trigonal HfYN<sub>2</sub>Cl [P3m1], (01-12) face by r2SCAN (remark: may be polar) => surface formation energy 0.85 J m⁻²
tetragonal In<sub>11</sub>S<sub>16</sub> [P-4m2] by r2SCAN => density 4.54 g cm⁻³, energy above the convex hull of competing phases 18 meV per atom, cohesive energy of the solid 3.46 eV/atom, D(E<sub>F</sub>) 0.14 per eV per atom
orthorhombic VNa<sub>2</sub>O<sub>3</sub> [Cmc2<sub>1</sub>], temperature: 300 by r2SCAN+U (remark: without scattering by spins) => maximum directional κ<sub>L</sub> at 300 K from the r2SCAN+U phonon Boltzmann transport equation 4.51 W/(m K), directionally averaged isotopically pure lattice thermal conductivity κ<sub>lat</sub> at 300 K from the Boltzmann transport equation with r²SCAN+U 3.39 W/(m K), BTE-calculated LTC along the a axis at 300 K using r2SCAN+U 2.68 W/(m K), κ<sub>lat</sub>,b (300 K, BTE, r²SCAN+U) 2.96 W/(m K), lattice thermal conductivity along the c axis at 300 K (BTE, r2SCAN+U) 4.51 W/(m K)
cubic PtGeSe [P2<sub>1</sub>3], (100) face by r2SCAN+rVV10 => ionization potential (IP) 5.40 eV
hexagonal Mo<sub>3</sub>B<sub>2</sub>S<sub>9</sub> [P-62m], temperature: 300 by r2SCAN+rVV10 => lattice thermal conductivity κ<sub>L</sub> in the c direction at 300 K from the phonon BTE with the r2SCAN functional 1.17 W/(m K)
tetragonal MgLa<sub>3</sub> [I4/mmm] by r2SCAN => atomic volume 33.4 A^3/atom
MnSnGeO6 [P-31c] by Boltzmann equation in r2SCAN+U (remark: without scattering by spins) => ratio of κ<sub>ph</sub> along the most conductive direction to that along the least conductive (300 K, Boltzmann equation, r²SCAN+U) 1.04, minimum over directions of the lattice thermal conductivity κ<sub>l</sub> at 300 K from Boltzmann transport using r2SCAN with a Hubbard U correction 28.58 W/(m K), average κ<sub>lat</sub> (r2SCAN+U, 300 K) 29.4 W/(m K)
tetragonal InCd [I4<sub>1</sub>md] by r2SCAN, from the optical spectrum => free-carrier plasma energy 7.45 eV
tetragonal PuCu<sub>2</sub>O<sub>4</sub> [I4<sub>1</sub>/a] by r2SCAN+U => bulk modulus K 182 GPa
trigonal NiTa<sub>2</sub>Se<sub>6</sub> [P-3m1] by r2SCAN+rVV10 => G-modulus 24 GPa, tensile modulus 60 GPa
Mn2TiO6 [P42/mnm] by r2SCAN => density 4.88 g cm⁻³, energy above the convex hull of competing phases 18 meV per atom, cohesive energy of the solid 5.56 eV/atom
tetragonal NiMgO<sub>2</sub> [I4<sub>1</sub>/amd] by Boltzmann equation in r2SCAN+U (remark: without scattering by spins) => ratio of κ<sub>ph</sub> along the most conductive direction to that along the least conductive (300 K, Boltzmann equation, r²SCAN+U) 1.06, minimum over directions of the lattice thermal conductivity κ<sub>l</sub> at 300 K from Boltzmann transport using r2SCAN with a Hubbard U correction 35.87 W/(m K), orientation-averaged phonon thermal conductivity at T = 300 K from r²SCAN+U Boltzmann transport calculations 37.19 W/(m K), r2SCAN+U direction-averaged lattice thermal conductivity κ<sub>L</sub> for 20 nm grains at 300 K 7.4 W/(m K)
PbPt2O4 [P-1], wavelength: 633, thickness: 10 by r2SCAN+rVV10 => lowest principal plasma energy 1.58 eV, ratio of the two largest principal plasma energies (smaller/larger) 0.41, reflectivity R(λ = 633 nm) 30 %, plasmonic figure of merit −ε′/ε″ at 633 nm 0.00, lightness in CIE L*a*b* colour space 57, a* value 7
Ta3WN4 [P-6m2], (11-20) surface by r2SCAN => surface formation energy 2.55 J m⁻²
tetragonal Zn<sub>2</sub>AsI [I-42d], (211) face by r2SCAN+rVV10 => surface formation energy 0.55 J m⁻²
hexagonal Zr<sub>4</sub>B<sub>2</sub>BiS [P-6m2], spin-orbit: if heavy by the Boltzmann equation for a metal (on r2SCAN's electron-phonon coupling, with PBEsol's spin-orbit correction) => electron-phonon resistivity ρ<sub>e</sub>-ph at T = 300 K 34.77 μΩ cm, electrical resistivity due to phonon scattering at 300 K in the direction of highest conductivity (r²SCAN plus any spin-orbit coupling correction) 25.72 μΩ cm, resistivity anisotropy ρ<sub>max</sub>/ρ<sub>min</sub> (r2SCAN, with any spin-orbit correction) 4.57, electronic mean free path ℓ at T = 300 K from r²SCAN, with any spin–orbit coupling correction included 6.8 nm, τ<sub>Drude</sub> (300 K, r2SCAN, SOC-corrected where applicable) 14.6 fs, 300 K resistivity of 8-nm-wide square nanowires from r2SCAN, corrected for spin-orbit interaction where applicable 40.7 μΩ cm
AlNaSb4 [No. 62], temperature: 600, bands: hse06, carriers: electrons, doping: 19 by strained cells' stresses (r2SCAN+rVV10) => input longitudinal modulus for the AMSET calculation 48 GPa
rhombohedral NiCaO<sub>2</sub> [R-3m] by r2SCAN => total magnetic moment per atom 0.00 μ_B/atom
tetragonal GaN [P4<sub>2</sub>/mnm] by HSE06 => calculated min. direct gap 3.19 eV, density 5.84 g cm⁻³, energy above the convex hull of competing phases 51 meV per atom; vs experiment: GaN (P63mc): density 6.09 g/cm³ (298 K); GaN (wurtzite, P63mc): band gap 3.4 eV (at Γ)
hexagonal Al<sub>12</sub>Ta<sub>5</sub>Ti<sub>3</sub>Hf<sub>8</sub> [P6mm] by r2SCAN => bulk modulus K 140 GPa
orthorhombic Re<sub>4</sub>Ta<sub>2</sub>B<sub>3</sub> [Ima2] by r2SCAN+rVV10 => atomic volume 12.1 A^3/atom
tetragonal Pt<sub>2</sub>PmB<sub>2</sub>C [P4/mmm] by r2SCAN => density 11.93 g cm⁻³, energy above the convex hull of competing phases 63 meV per atom, D(E<sub>F</sub>) 0.31 per eV per atom
monoclinic Cr<sub>3</sub>Fe<sub>2</sub>O<sub>12</sub> [P2<sub>1</sub>/c] by r2SCAN => total magnetic moment per atom 0.00 μ_B/atom
tetragonal PdRuMgSb [P4/nmm] by r2SCAN => total magnetic moment per atom 0.00 μ_B/atom
B2O3 [Cm], (010) surface by r2SCAN => surface formation energy 0.56 J m⁻²; vs experiment: B2O3 (phase not stated): mean surface energy 0.096 J/m² (solid)
O3-TiNaO<sub>2</sub> by r2SCAN, from the optical spectrum => free-carrier plasma energy 2.38 eV
orthorhombic Sn<sub>3</sub>Rh [Cmce] by r2SCAN => E<sub>form</sub> -0.27 eV/atom
rhombohedral Ti<sub>6</sub>Sc<sub>2</sub>Li<sub>5</sub>C<sub>3</sub> [R-3m] by r2SCAN (remark: the magnetic order is undecided) => total magnetic moment per atom 0.06 μ_B/atom
trigonal GaGeSe [P-3m1], (01-11) face by r2SCAN+D4 => surface formation energy 0.86 J m⁻²
hexagonal Tl<sub>2</sub>Si<sub>2</sub>O<sub>5</sub> [P6<sub>3</sub>/mmc] by HSE06 => total magnetic moment per atom 0.00 μ_B/atom
tetragonal InLaCa<sub>2</sub>Te<sub>4</sub> [I4/mmm], temperature: 300 by Boltzmann equation in PET-MAD, on a structure that the potential relaxed and DFT didn't => relative weight of the Wigner coherence term in κ<sub>lat</sub> at 300 K (BTE with an ML interatomic potential) 5.93 %, four-phonon scattering fraction for heat-carrying phonons at 300 K (BTE, MLIP) 15.9 %, phonon mean free path at 50% cumulative lattice thermal conductivity at 300 K (BTE, machine-learning potential) 13.8 nm, lattice thermal conductivity along the a axis at 300 K from the Boltzmann transport equation with a machine learning interatomic potential 3.20 W/(m K), κ<sub>ph</sub>,b (300 K, MLIP + BTE) 3.20 W/(m K), MLIP-based BTE lattice thermal conductivity along c at 300 K 2.32 W/(m K)
antiperovskite NiMn<sub>3</sub>N by r2SCAN => bulk modulus K 137 GPa